First-principles data

crystal, symmetry, system, functional, result
PbRhTeO6, P-31c, -, DFT-r2SCAN, shortest Te–O bond length 1.95 Å; shortest Rh–O bond length 1.99 Å; shortest Pb–O bond length 2.53 Å
Ni5 Pt2 Sb1, #69, 121Sb Mössbauer spectrum, DFT-r2SCAN, Sb Mössbauer shift δ (w.r.t. InSb) 2.90 mm/s; Sb quadrupole coupling constant -2.69 mm/s; principal component of the electric field gradient at the antimony site 6.14 ×10²¹ V/m²; EFG asymmetry parameter η at the Sb site 0.28
Mg1 Sb1 Tl1, #62, -, r2SCAN+rVV10, elastic constant C44 31.1 GPa; elastic constant C55 17.5 GPa; elastic constant C66 22.9 GPa
As1 In2 Li1 Se2, #119, -, r2SCAN+rVV10 shifted to the HSE06 gap, refractive index in the long-wavelength limit 2.67; high-frequency relative permittivity 7.13; 589 nm refractive index 2.97; double refraction at long wavelengths 0.028; birefringence (λ = 589 nm) 0.007; direct absorption edge (α = 1 μm⁻¹) 1.52 eV